Simulation summary

[r2SCAN+rVV10] freestanding Hf0.5Zr0.5O2 membrane with (101) faces and 8 cation layers, derived from the polar oIII polymorph (Pca2_1), polar axis along [001], Hf and Zr ordered in alternate layers, 1×2 supercell, F⁻ adsorbates (positive face) paired with substitutional F_O (negative face), 1 of each per 74 Å² (remark: not checked against measurements): effective coordination number in cation layer 7 (counted from the polarization's positive face) = 6.4, effective coordination number in cation layer 8 (counted from the polarization's positive face) = 5.2
[r2SCAN+rVV10] freestanding ZrO2 membrane with (011) faces and 16 cation layers, derived from the polar oIII polymorph (Pca2_1), polar axis [001], no adsorbates, faces labeled by the initial (as-cut) polarization direction (remark: not checked against measurements; the film left that phase as it relaxed, and what it became depends on the search): effective coordination number in cation layer 7 (counted from the polarization's positive face) = 6.2, effective coordination number in cation layer 8 (counted from the polarization's positive face) = 6.2, effective coordination number in cation layer 9 (counted from the polarization's positive face) = 6.2, effective coordination number in cation layer 10 (counted from the polarization's positive face) = 6.2, effective coordination number in cation layer 11 (counted from the polarization's positive face) = 6.3, effective coordination number in cation layer 12 (counted from the polarization's positive face) = 6.2
[r2SCAN+rVV10] freestanding HfO2 membrane with (101) faces and 8 cation layers, derived from the polar oIII polymorph (Pca2_1), polar axis: c, cell: 1x2 (73 Å²), adsorbates: OH⁻ (positive face) and H⁺ (negative face), pairs per cell: 3 (remark: not checked against measurements): effective coordination number in cation layer 7 (counted from the polarization's positive face) = 6.4, effective coordination number in cation layer 8 (counted from the polarization's positive face) = 5.0